## *HN(CH3)2 → *CH3NHCH2 + *H over Ru(10-11)
harmonic transition-state theory on rev-vdW-DF2 results
remark: this method missed its lab check on barriers
log10 of the forward rate constant in s⁻¹ (200 °C): 8.0
log10 of the forward rate constant in s⁻¹ (300 °C): 8.8
log10 of the forward rate constant in s⁻¹ (400 °C): 9.3
log10 of the backward rate constant in s⁻¹ (300 °C, per site at unit coverages): 4.1
log10 of the reaction probability per collision from the gas (300 °C): 0.0

## reaction Rh(C2H4)2(acac)* + O* → Rh(C2H4)2* + CH3C(O)2CHC(CH3)O* on Rh(211), acac: acetylacetonate
harmonic transition-state theory on r²SCAN+rVV10//rev-vdW-DF2 results
remark: the same calculation in rev-vdW-DF2 missed its lab check on barriers; only an estimate, as no saddle converged; the slab's lower magnetic state isn't used
log10 of the forward rate constant in s⁻¹ (200 °C, per site at unit coverages): 9.7
log10 of the forward rate constant in s⁻¹ (300 °C, per site at unit coverages): 10.4
log10 of the forward rate constant in s⁻¹ (400 °C, per site at unit coverages): 10.9

## the reaction C6H6* → cyclo[CCHCHCHCHCH]* + H* on Mo(110)
harmonic transition-state theory on optB88-vdW//rev-vdW-DF2 results
remark: the same calculation in rev-vdW-DF2 missed its lab check on barriers
log10 of the forward rate constant in s⁻¹ (200 °C): 5.2
log10 of the forward rate constant in s⁻¹ (300 °C): 6.7
log10 of the forward rate constant in s⁻¹ (400 °C): 7.7
log10 of the backward rate constant in s⁻¹ (300 °C, per site at unit coverages): 7.8
log10 of the reaction probability per collision from the gas (300 °C): 0.0

## *CH3CH2O → *CH3CHO + *H over Ir(111)
harmonic transition-state theory on RPBE//rev-vdW-DF2 results
log10 of the forward rate constant in s⁻¹ (200 °C): 13.0
log10 of the forward rate constant in s⁻¹ (300 °C): 13.1
log10 of the forward rate constant in s⁻¹ (400 °C): 13.1
log10 of the backward rate constant in s⁻¹ (300 °C, per site at unit coverages): 10.8